ScIn<sub>3</sub>Al<sub>2</sub>N<sub>6</sub> (Cm, monoclinic), applied [100]–[010] shear of +2.4% by PBEsol → ⟨d<sub>NN</sub>⟩ 1.983 Å, minimum distance from In to its nearest neighbors 2.100 Å, longest In bond length in the first coordination shell 2.191 Å
Ni<sub>4</sub>AgCuSn<sub>2</sub> (Pm, monoclinic), applied [001]–[010] shear of +3% by PBEsol → ⟨d<sub>NN</sub>⟩ 2.567 Å, minimum distance from Sn to its nearest neighbors 2.576 Å, longest Sn bond length in the first coordination shell 2.806 Å
RuNbO<sub>4</sub> (Cmmm, orthorhombic), constrained to the VNbO<sub>4</sub> lattice by PBEsol → ⟨d<sub>NN</sub>⟩ 1.977 Å, ⟨d⟩ from the Ru site to its 6 NNs 1.984 Å
Fe<sub>3</sub>PtNi<sub>4</sub> (R-3m, rhombohedral), (0001) in-plane biaxial strain of +2.25%, no out-of-plane cell relaxation by PBEsol → ⟨d<sub>NN</sub>⟩ 2.550 Å, minimum distance from Fe to its nearest neighbors 2.550 Å, longest Fe bond length in the first coordination shell 2.579 Å